Computed values

TASK on r2SCAN geometries run on InAs in F-43m, coherent twin boundary on (111), a rotation twin, under 2% tensile biaxial strain in the plane, repeated every 35 Å (remark: not checked against measurements; a shift away from the gap comes only from the repetition) finished: calculated band gap narrowing = -0.001 eV, valence band edge relative to the perfect crystal's = 0.005 eV, conduction band edge relative to the perfect crystal's = 0.006 eV
HSE06 on r2SCAN geometries run on SiC in P63mc, single Shockley stacking fault (4,2) on (0001), 6H polytype, Zhdanov numbers counted towards the Si face, under 3% tensile strain along the plane's normal, counting the work against that constant stress, repeated every 47 Å (remark: not checked against measurements; a shift away from the gap comes only from the repetition) finished: calculated band gap narrowing = 0.170 eV, valence band edge relative to the perfect crystal's = -0.004 eV, conduction band edge relative to the perfect crystal's = -0.173 eV